Simulation summary

glassy SiO2, one CO2 molecule, at one cell's lowest site, centred 3.17 Å from the nearest atom of the undisturbed glass, closest contact O to O 3.04 Å, at rest | r²SCAN+rVV10 (remark: a learned potential made the glass) | guest harm. vib. freq. (highest, glass fixed): 2410 1/cm | 2nd highest harmonic normal-mode frequency of the gas species with the glass network fixed: 1350 1/cm | harmonic vibrational frequency of the guest's 3rd highest mode with the glass atoms frozen: 640 1/cm | harmonic wavenumber ν̃ of the 4th highest guest mode in a rigid glass matrix: 640 1/cm | harmonic wavenumber ν̃ of the 5th highest guest mode in a rigid glass matrix: 110 1/cm | harmonic wavenumber ν̃ of the 6th highest guest mode in a rigid glass matrix: 60 1/cm
amorphous SiOCN with 11 at.% H (Si40O40N18C10H14 model), one CH4 molecule, at one cell's lowest site, centred 2.76 Å from the nearest atom of the undisturbed glass, closest contact H to H 2.38 Å, at rest | r²SCAN+rVV10 (remark: the glass is a bond-switching model) | guest harm. vib. freq. (highest, glass fixed): 3140 1/cm | 2nd highest harmonic normal-mode frequency of the gas species with the glass network fixed: 3130 1/cm | harmonic vibrational frequency of the guest's 3rd highest mode with the glass atoms frozen: 3120 1/cm | harmonic wavenumber ν̃ of the 4th highest guest mode in a rigid glass matrix: 3010 1/cm | harmonic wavenumber ν̃ of the 5th highest guest mode in a rigid glass matrix: 1540 1/cm | harmonic wavenumber ν̃ of the 6th highest guest mode in a rigid glass matrix: 1540 1/cm
organosilicate glass (SiCOH) with two methyl groups to three Si (modelled as Si27C18O45H54), one H2O molecule, at one cell's bottleneck, centred 2.37 Å from the nearest atom of the undisturbed glass, closest contact H to H 2.08 Å, at the transition state | r²SCAN+rVV10 (remark: the glass is a bond-switching model; a lower path may be missing) | guest harm. vib. freq. (highest, glass fixed): 3880 1/cm | 2nd highest harmonic normal-mode frequency of the gas species with the glass network fixed: 3770 1/cm | harmonic vibrational frequency of the guest's 3rd highest mode with the glass atoms frozen: 1580 1/cm | harmonic wavenumber ν̃ of the 4th highest guest mode in a rigid glass matrix: 260 1/cm | harmonic wavenumber ν̃ of the 5th highest guest mode in a rigid glass matrix: 200 1/cm | harmonic wavenumber ν̃ of the 6th highest guest mode in a rigid glass matrix: 140 1/cm
non-crystalline SiO2 with 1 mol of OH per 6 mol of Si (simulation cell Si36O75H6), one H2O molecule, at one cell's bottleneck, centred 2.34 Å from the nearest atom of the undisturbed glass, closest contact H to O 2.34 Å, at the transition state | r²SCAN+rVV10 (remark: the glass is a bond-switching model; a lower path may be missing) | harmonic wavenumber ν̃ of the 7th highest guest mode in a rigid glass matrix: 210 1/cm | harmonic wavenumber ν̃ of the 8th highest guest mode in a rigid glass matrix: 160 1/cm